Computed values

* rhombohedral La3AsSe3 [R3c, no. 161]: DD-r²SCANH with spin-orbit coupling DD-r²SCANH E_g(min. direct) − E_g(fundamental) 0.00 eV
* NbVC [P3m1], neutral C vacancy: r2SCAN change in total supercell magnetisation on introducing a vacancy 0.00 Bohr magnetons
* LaCuOS [P4/nmm], (103) surface: r2SCAN surface energy γ 0.78 J m-2
* triclinic silver vanadium oxide (Ag3V2O8) [P-1, no. 2]: r²SCAN+U bulk modulus 48 GPa
* orthorhombic silver sulfide (Ag2S3) [Fdd2, no. 43]: r2SCAN r2SCAN-calculated ε_inf 7.10
* orthorhombic MgAl2SiN4 [Pmn2_1, no. 31]: r²SCAN+rVV10 rigidity modulus 122 GPa, modulus of elasticity 305 GPa
* orthorhombic CsTaTeO6 (112) surface [Imma, no. 74]: r2SCAN surface energy γ 1.20 J m-2
* BaZn3O4 [Ama2]: r²SCAN+rVV10 net magnetization 0.00 μB per atom
* tetragonal Ta5IrGa2 intermetallic [I4/mcm, no. 140]: r2SCAN net magnetization 0.00 μB per atom
* tetragonal cesium barium antimonide (CsBaSb) [P4/nmm, no. 129]: HSE06+D3 calculated minimum vertical gap between the valence and conduction bands 1.78 eV, calculated band gap including spin-orbit coupling 1.66 eV, volumetric mass density 4.44 g/cc, decomposition energy ΔE_d (compound minus competing phases) 64 meV per atom
* arsenolite (As4O6) [Fd-3m]: evGW0 from r²SCAN minimum direct band gap (evGW0) 6.95 eV; vs experiment: band gap = 4.0 eV (senarmontite type)
* orthorhombic Mg2HfNi intermetallic [Cmcm, no. 63]: r2SCAN rigidity modulus 36 GPa, modulus of elasticity 91 GPa
* trigonal zirconium zinc aluminum arsenide (ZrZnAl22As24) [P3m1, no. 156]: r2SCAN cell volume per atom 23.1 Å^3/atom
* BiF5 [Pnma]: r²SCAN+rVV10 volumetric mass density 5.28 g/cc, decomposition energy ΔE_d (compound minus competing phases) 22 meV per atom, E_coh 3.12 eV/atom; vs experiment: BiF5 (tetragonal, I4/m): density = 5.4 g/cm³
* orthorhombic actinium rhodium silicide (AcRhSi3) [Cmcm, no. 63], (100) surface plane: r2SCAN E_vac − E_F 4.00 eV
* rhombohedral ordered CsSn0.5Ge0.5Br3 [R3, no. 146]: HSE06 with spin-orbit coupling difference between the direct and fundamental band gaps (HSE06+SOC) 0.00 eV, spin–orbit lowering of the HSE06 gap E_g 0.24 eV